Calculated properties

Formula; Space group; Functional; Remark; Incompressibility [GPa]
Al2STe2; #44; PET-OMat-S (machine-learned potential); -; 19
Be4Mg2SeTe5; #8; PET-OMAD-S (machine-learned potential); -; 50
Cd3Zn2Se5; #119; DFT-PBEsol; -; 57
Sc4ZrCd5; #123; hybrid DFT (HSE06); -; 76
YMnNiP2; #119; MACE-MPA-0 (machine-learned potential); -; 117
Ca7Sb3O2; #139; DFT (r2SCAN); -; 52
Zn2Ti2SnO8; #12; DFT-PBEsol; -; 141
Ni5CoCu4Bi2; #8; MACE-MPA-0 (machine-learned potential); -; 103
HgHO; #12; rev-vdW-DF2; -; 28
Cu2FeAl; #225; PET-OMat-S (machine-learned potential); not the ground state; 122
Sn3O4 (tritin tetroxide); #55; MACE-MPA-0 (machine-learned potential); -; 46
SrCaNI; #186; DFT (r2SCAN); -; 50
Au7Mn2; #162; SevenNet-l3i5 (machine-learned potential); not the ground state; 103
CaMgPH; R-3m; DFT-PBEsol; -; 53
NdHgPO; #166; MACE-MPA-0 (machine-learned potential); -; 79
VMnCoPt; #47; DFT-PBEsol; doubtful; 238